{"compound": "low-density a-InGaZnO₄ (5.24 g/cm³) with interstitial H", "system": "model 7 (168 atoms/cell)", "method": "HSE06 (relaxed in HSE06) + transition-state theory with r²SCAN prefactors", "remark": "a learned potential made the glass; the activation energy is too high, to judge by measurements", "log10 of the defect's diffusivity in cm²/s (charge +1, at 100 °C)": -17.1, "log10 of the defect's diffusivity in cm²/s (charge +1, at 200 °C)": -13.8, "log10 of the defect's diffusivity in cm²/s (charge +1, at 300 °C)": -11.8, "log10 of the defect's diffusivity in cm²/s (charge +1, at 400 °C)": -10.3}